First-principles data

Compound, System, Functional, Result
protonolysis reaction SiH2I2(g) + N2H4(g) → SiHI2NHNH2(g) + H2(g), -, ωB97X-D3(BJ), reacting Si-H bond length in reactant 1 1.48 angstrom; BO_Mayer(Si–H) of the reacting bond in reactant 1 0.94; first reactant's Hirshfeld charge on silicon 0.24 e; length of the hydrogen–nitrogen bond that reacts in the second reactant 1.02 angstrom; Mayer bond order (MBO) of the reactive H–N bond in the second reactant 0.99
"aqueous Si(OH)-H on an edge of a ten-atom cage cut from silicon and capped with H, as on a (100) face", before reaction begins at the bond denoted by the dash, B3LYP-D4/C-PCM, Si–H_LG distance (LG: leaving group) 1.492 angstrom
gaseous SiHF2Br⁻, "doublet, anion of: bromodifluorosilane", ωB97X-D3(BJ), Si–H distance 1.498 angstrom; shortest centre–ligand Si–F bond distance 1.636 angstrom; longest Si–F distance from the central atom to a ligand 1.676 angstrom; Si–Br distance 2.571 angstrom; smallest Br–Si–F valence angle 93 degrees; max. bond angle Br-Si-F 163 degrees
gaseous SiH2(vinyl), name: dihydrido(vinyl)silicon, ωB97X-D3(BJ), silicon–hydrogen distance (centre to ligand) 1.486 angstrom; silicon–carbon distance (centre to ligand) 1.845 angstrom; smallest C–Si–H valence angle 111 degrees; max. bond angle C-Si-H 113 degrees; θ_H-Si-H 112 degrees
third transition state in the aqueous cleavage of the Si-H bond of SiH3-H by OH⁻, "3 further explicit waters, etchant at 1 mol/L, associative path; at this point: H transfer", B3LYP-D4/C-PCM, Si–H_LG distance (LG: leaving group) 3.398 angstrom; imag. freq. (abs. value) 1157 cm^-1
gaseous SiH3Cl, name: chlorosilane, ωB97X-D3(BJ), silicon–hydrogen distance (centre to ligand) 1.477 angstrom; Si–Cl distance 2.054 angstrom; Cl–Si–H angle 108 degrees; θ_H-Si-H 110 degrees
gaseous SiH2(vinyl)⁻, "singlet, anion of: dihydrido(vinyl)silicon", ωB97X-D3(BJ), silicon–hydrogen distance (centre to ligand) 1.536 angstrom; silicon–carbon distance (centre to ligand) 1.918 angstrom; smallest C–Si–H valence angle 97 degrees; max. bond angle C-Si-H 98 degrees; θ_H-Si-H 97 degrees
gaseous SiH2(SiMe3)⁺, "singlet, cation of: dihydrido(trimethylsilyl)silicon", ωB97X-D3(BJ), silicon–hydrogen distance (centre to ligand) 1.483 angstrom; Si–Si interatomic distance 2.379 angstrom; H-Si-H angle (at the central atom) 109 degrees; smallest H-Si-Si angle (at the central atom) 125 degrees; largest H-Si-Si angle (at the central atom) 126 degrees